Calculated properties

When AlCuPd₂ (Cmmm) is calculated with PET-OMat-S (machine-learned potential), the ΔH_f is -0.59 eV atom⁻¹.

We ran SCAN on GaNaTe₂ (I-42d) and found that its ΔH_f is -0.65 eV atom⁻¹.

When Sb₂OSe₂ (Cmc2₁) is calculated with vdW-DF2, the ΔH_f is -0.60 eV atom⁻¹.

When Bi₂Sn₃Cd₃AsSb₃ (Cm) is calculated with PET-OMAD-S (machine-learned potential), the ΔH_f is 0.06 eV atom⁻¹.